DFT results

According to r²SCAN+rVV10, the reaction GeH4(g) → GeH3* + H* (dissociative adsorption) at the two atoms of one dimer (bare Si and bare Si) on otherwise Cl-covered Si(001) with a (2×1) reconstruction (A = 2.36 nm² per surface cell) (remark: not checked against measurements) has an E_ads of the unreacted molecule (negative = bound) of -0.60 eV and an overall reaction energy, from the separated reactants to the product of -2.55 eV.